DFT results

1. a single Ru adatom on W(110) with Au in a quarter of its top layer: RPBE (remark: the same calculation in r2SCAN+rVV10 missed its lab check on metal adatoms; the adatom is metastable, as it's lower once it enters or rearranges the surface; the added element's arrangement is assumed) ΔE_ads from the free atom (negative = exothermic) -6.082 eV
2. one Mo adatom on Mo(110) with substitutional Ta at x = 0.25 in the first atomic layer: r2SCAN+rVV10 (remark: this method missed its lab check on metal adatoms; the added element's arrangement is assumed) ΔE_ads from the free atom (negative = exothermic) -4.869 eV
3. a single W adatom on Ta(110) under 1.5% of biaxial compression: GGA-PBEsol (remark: the same calculation in r2SCAN+rVV10 missed its lab check on metal adatoms) ΔE_ads from the free atom (negative = exothermic) -7.245 eV
4. single Pt adatom on a 2-ML pseudomorphic Ru film on Pt(111): r2SCAN+rVV10 (remark: this method missed its lab check on metal adatoms; the added element's arrangement is assumed) ΔE_ads from the free atom (negative = exothermic) -5.692 eV